compound, system, functional, remark, mole fraction at T(P_vap = 1 Torr)
gaseous Sn2Cl4 in the saturated vapor over solid SnCl2, "chain structure, space group Pnma, 4 formula units per primitive cell", PBE0-D4//rev-vdW-DF2, the same calculation in rev-vdW-DF2 missed its lab check on differences between like compounds; melting and decomposition are ignored; the crystal's vibrations may need more k-points, 0.091